Computed values

molybdenite (MoS<sub>2</sub>) [P6<sub>3</sub>/mmc], Nb dopant on a Mo site paired with a N dopant on a S site, 2H polytype, at the measured lattice, charge 0, Cs symmetry, local vibrational mode: the 2nd highest of 4 by r2SCAN → ν<sub>harm</sub>(¹⁵N) − ν<sub>harm</sub>(¹⁴N) for isotopic substitution of the defect N -18.1 cm⁻¹
zinc-blende InP [F-43m], In monovacancy paired with a Si dopant on an In site, charge -2, Cs symmetry, local vibrational mode: the 6th highest of 6 found about its light atoms, in a phonon gap by r2SCAN (remark: its lab check passed, but had no case like this; further local modes may be missing) → isotopic shift Δν in the harmonic approximation (³⁰Si relative to ²⁸Si at the Si atom of the defect) -1.9 cm⁻¹
alpha-quartz SiO2 [P3221], Zr on Si's site next to interstitial H, charge +1, C1 symmetry, local vibrational mode: the only one, mainly a stretch of O-H by r2SCAN (remark: rough, as the stretch pulls hard on its neighbours) → H→D isotope shift of the defect's harmonic vibrational frequency -893.3 cm⁻¹, harmonic isotopic frequency ratio ω_H/ω<sub>D</sub> (D substituted for the H atom of the defect) 1.372, Δω<sub>harm</sub> (¹⁶O → ¹⁸O at an O site 0.99 Å from the defect H) -11.0 cm⁻¹
theta-Al2O3 [C2/m], F on O's site next to interstitial H, charge 0, at a 3-fold site of O, C1 symmetry, local vibrational mode: the 2nd highest of 3 by r2SCAN → H→D isotope shift of the defect's harmonic vibrational frequency -477.1 cm⁻¹, harmonic isotopic frequency ratio ω_H/ω<sub>D</sub> (D substituted for the H atom of the defect) 1.391